[HSE06 ΔSCF on r²SCAN+rVV10 geometries] hydroxylated monoclinic ZrO2(-111), with 4.5 bridging OH per nm², surface Zr atom (bonded to 8 O; 1.9 Å below the adsorbate-free surface's top heavy atom) beside intact adsorbed HCOOH, coverage 0.75 per nm² (remark: its lab check passed, but had no case like this; at best metastable, as a reacted form is lower; a bond of the surface opens; less sure for a transition metal in a compound): Zr 3d5/2 binding energy shift relative to the substrate peak = 0.20 eV